- rutile vanadium dioxide: LDA density of states N(E) averaged over approximately E$_{F}$ ± 0.4 eV 0.650 states/eV per atom, degree of spin polarisation around E$_{F}$ 49.82 %, maximum site-projected spin moment 0.924 μB
- PtPd4Bi, (010) film, about 8 Å thick (on the ordered crystal's own axes), with Ni for the outermost Pd: HSE06 calculated E$_{g}$ 0.00 eV
- BaAl$_{2}$S$_{2}$Se$_{2}$ in Cccm, O substituting for S ($\mathrm{O_{S}}$), 1 of 8 replaced: PBEsol calculated widest band gap in the vicinity of the Fermi level 3.169 eV, calculated energy gap between occupied and unoccupied states 3.169 eV
- Pd$_{2}$P in P31m: r²SCAN density of states N(E) averaged over approximately E$_{F}$ ± 0.4 eV 0.501 states/eV per atom
- Sc$_{2}$CuGe$_{2}$ (010) surface in C2/m, thickness t = 4.0 Å: r²SCAN density of states N(E) averaged over approximately E$_{F}$ ± 0.2 eV 0.496 states/eV per atom
- MnPt$_{7}$Ge$_{2}$ (100) surface in I4/mmm, thickness t = 3.9 Å: HSE06 (remark: doubtful) density of states N(E) averaged over approximately E$_{F}$ ± 0.2 eV 0.237 states/eV per atom
- HfZr$_{2}$Ti$_{2}$N$_{5}$ (110) surface in I4mm, thickness t = 4.4 Å: PBEsol mean nearest-neighbour distance 2.125 Å, slab thickness between the outermost nuclei 2.291 Å, closest atom–atom distance 2.062 Å
- Ta (tantalum) in P6$_{3}$/mmc, (0001) surface plane, thickness t = 5.0 Å: MS0 (remark: doubtful: it includes the strain energy of another functional's geometry) specific surface energy 3.50 J/m^2; vs observed: Ta (bcc, Im-3m): mean surface energy 2.8 J/m²
- Hf$_{2}$ZrIr$_{9}$ in P4/mmm: PET-OMat-S (machine-learned potential) elastic tensor component C$_{44}$ 200.7 GPa, Poisson's ratio (Hill) 0.256
- Ba$_{2}$Pt$_{3}$PdZn$_{4}$ in P$\bar{4}$m2, neutral Zn monovacancy ($\mathrm{V_{Zn}}$) (site 2 of 3), 30-atom cell, μ$_{i}$ = μ$_{i}$(pure element): rMS-RPBEl (remark: doubtful: it includes the strain energy of another functional's geometry) formation energy 1.40 eV
- Ti$_{3}$AlP in Cmcm: LDA density of states N(E) averaged over approximately E$_{F}$ ± 0.4 eV 0.872 states/eV per atom
- YbTl3, (111) film, about 8 Å thick, with Pt for the outermost Tl: PBEsol mean nearest-neighbour distance 2.819 Å, geometric thickness (center to center of the outermost atoms) 5.236 Å, distance from a substituted site to the nearest host atom in the film 2.635 Å
- YZr$_{3}$C$_{2}$S$_{2}$ (11$\bar{2}$0) surface in P3m1, thickness t = 5.2 Å: HSE06 (remark: doubtful: it includes the strain energy of another functional's geometry) specific surface energy 2.11 J/m^2
- 4H-Ag in P63/mmc, Sn substituting for Ag (site 1 of 2), 1 in 36: r²SCAN unit-cell edge length a 2.913 Å, c 9.501 Å, average of the 12 shortest interatomic distances from the doping site 2.944 Å, volumetric strain based on volume per atom 0.739 %
- ScRu2As2 in Fmmm: PBEsol+DMFT maximum long-time d-shell magnetic moment in the paramagnetic phase 0.035 μB, largest instantaneous d-shell moment m$_{inst}$ 1.441 μB, quasiparticle mass enhancement 1.077
- HgTl$_{2}$SnI$_{4}$ in C2/m, Mg substituting for Tl ($\mathrm{Mg_{Tl}}$), 16.7% Mg doping: r²SCAN unit-cell edge length a 13.80 Å, lattice parameter b 5.029 Å, c 9.678 Å, average of the 8 shortest interatomic distances from the doping site 3.456 Å, volumetric strain based on volume per atom -0.435 %
- L12 Fe$_{3}$Pt in Pm$\bar{3}$m, Ge substituting for Fe ($\mathrm{Ge_{Fe}}$), 1 of 24 replaced: HSE06 (remark: doubtful: the cells may differ in a second way, such as a distortion that only some of them made, so their differences needn't come from the stated change) density of states N(E) averaged over approximately E$_{F}$ ± 0.4 eV 0.363 states/eV per atom, degree of spin polarisation around E$_{F}$ -37.26 %, total magnetic moment per cell 75.35 μB, maximum site-projected spin moment 3.463 μB
- In$_{5}$Al$_{3}$As$_{8}$ in R3m: PBE0 calculated widest band gap in the vicinity of the Fermi level 1.681 eV, calculated energy gap between occupied and unoccupied states 1.681 eV
- Ti$_{2}$Sn$_{3}$S$_{4}$Se$_{6}$ in Cm, 2D sheet, 2L: HISS calculated E$_{g}$ 1.25 eV
- Ag$_{7}$Cu$_{2}$ in C2/m, neutral Ag monovacancy ($\mathrm{V_{Ag}}$) (site 4 of 4), copper-rich, 27 atoms/cell: OFR2 (remark: doubtful: it includes the strain energy of another functional's geometry) formation energy 1.15 eV
- Ba$_{2}$FeNbO$_{6}$ (barium iron niobate) in P4/mmm, neutral Fe-on-Nb antisite defect ($\mathrm{Fe_{Nb}}$), 40-atom cell, μ$_{i}$ = μ$_{i}$(pure element): r²SCAN (remark: not the ground state; doubtful) formation energy 5.62 eV
- Zr3Se2 in I4/mmm: r²SCAN density of states N(E) averaged over approximately E$_{F}$ ± 0.2 eV 0.304 states/eV per atom
- WPt$_{6}$In in P4/mmm, neutral W monovacancy ($\mathrm{V_{W}}$), 32-atom cell, μ$_{i}$ = μ$_{i}$(pure element): MS1 (remark: doubtful: it includes the strain energy of another functional's geometry) formation energy 0.35 eV
- Sr5CaZn6 in Cmmm: r²SCAN unit-cell edge length a 5.440 Å, lattice parameter b 16.32 Å, c 7.709 Å, calculated density 4.223 g/cm3, mean nearest-neighbour distance 3.283 Å, closest atom–atom distance 3.249 Å
- BaYBSe4 in P21/m, I substituting for Se (site 1 of 3), 1 in 16: r2SCAN+D3(BJ)-ATM total magnetic moment per cell 1 μB, maximum site-projected spin moment 0.269 μB
- CaAuAl in Pnma, neutral Al-on-Ca antisite defect ($\mathrm{Al_{Ca}}$), 24 atoms per supercell: r²SCAN average outward displacement of the defect's nearest neighbors -0.045 Å, maximum atomic displacement in the host lattice 0.127 Å
- MnAl (manganese aluminum) in P4/mmm, (101) surface plane, thickness t = 6.4 Å: HSE06 calculated E$_{g}$ 0.00 eV
- CaSnAs$_{2}$O$_{8}$ in C2/m: HISS calculated widest band gap in the vicinity of the Fermi level 5.400 eV, calculated energy gap between occupied and unoccupied states 5.400 eV
- delta′-strontium metasilicate: MS1 (remark: doubtful: it includes the strain energy of another functional's geometry) E$_{f}$ -3.10 eV per atom; vs observed: SrSiO3 (C2/c): formation enthalpy -1633.9 kJ/mol (298 K)
- VCr$_{6}$ in C2/m: PBEsol unit-cell edge length a 6.942 Å, lattice parameter b 4.001 Å, c 6.171 Å, calculated density 7.585 g/cm3, mean nearest-neighbour distance 2.429 Å, average distance d$_{avg}$ from Cr to the 8 nearest atoms 2.451 Å
- Ca$_{3}$Mg$_{4}$ (0001) surface in P6$_{3}$/m, thickness t = 8.2 Å: AM05 (remark: doubtful: it includes the strain energy of another functional's geometry) specific surface energy 0.70 J/m^2
- VCr$_{2}$ in Cmcm: PBEsol E$_{f}$ -0.09 eV per atom